Simulation summary

According to RPBE, Mn diffusion along the coincidence interface of Cu(111) with Ti-terminated TiN(111) (matched at 4:3 surface cells, rotated by 30°, TiN strained by -2.4% and -2.4%) (remark: the same calculation in r2SCAN missed its lab check; an idealized interface; may depend on the cell's width) has a diffusion barrier of the Mn interstitial or interstitialcy along [-101] of 0.60 eV and a diffusion barrier of the Mn interstitial or interstitialcy along [1-21] of 0.60 eV.